Compound, Symmetry, Theory, Remark, Formation enthalpy [eV/atom]
Zr3Ti2Ir3, #193, HSE06, -, -0.92
MnFe5Ni6, #12, PET-OMat-S (machine-learned potential), -, -0.05
Ti3CuZn2CdSi2, #38, SG4, -, -0.35
MnPd4Cu4, I4/mmm, OFR2, doubtful: it includes the strain energy of another functional's geometry, -0.14
ZrTa2Ge6, #21, PET-MAD-S 1.6 (machine-learned potential), -, -0.30
AuPd2InSn2, #164, GGA-PBEsol, -, -0.30
Fe4Pd3Pt2, Imm2, r²SCAN, -, -0.18
MgGeSbAs, #24, MS2, -, -0.18
ScPd7As2, #139, r2SCAN+D3(BJ), doubtful: it includes the strain energy of another functional's geometry, -0.62
CdSnAsSb, R3m, HSE06, doubtful: it includes the strain energy of another functional's geometry, -0.12
Ti5VRh6, #71, PET-OMAD-S (machine-learned potential), -, -0.72
Sr2LaYO8, #8, SevenNet-l3i5 (machine-learned potential), -, -2.35